{"compound": "Li6FeCr(CO3)2(PO4)2", "space_group": "Pm", "method": "r²SCAN+U", "density [g/cm³]": 2.85, "energy above competing phases [meV/atom]": 90}
{"compound": "trigonal GeMgP₄Sc₂", "space_group": "P3m1, #156", "method": "r²SCAN+rVV10", "density [g/cm³]": 3.18, "energy above competing phases [meV/atom]": 105, "cohesive energy [eV/atom]": 4.51, "states at Fermi level [per eV per atom]": 0.11}